Crystal  Space group  Theory  CBM effective mass [m0]
trigonal Cd2SrF6  P-31m  r²SCAN  0.55